{"formula": "the gas-phase protolysis Rh(CH2CHCH2)(CO)2 + PH3 → Rh(PH2)(CO)2 + CH3CHCH2", "xc": "r²SCAN-D4//ωB97X-D3(BJ)", "remark": "the same calculation in ωB97M-V missed its lab check on activation energies", "singlet TS enthalpy at 298 K with respect to the isolated reactants (step 2 of 2) [kJ mol⁻¹]": 70.1}